Simulation summary

formula & functional & remark & reaction free energy at 298 K and 1 bar [kJ/mol] & reaction free energy at 500 K and 1 bar [kJ/mol] & reaction free energy at 700 K and 1 bar [kJ/mol] \\
\hline
gas-phase reaction [InMe2(OAc)]2 → 2 InMe2(OAc) & ωB97M-V//PBE0-D3(BJ) & not checked against measurements & 33 & -9 & -50 \\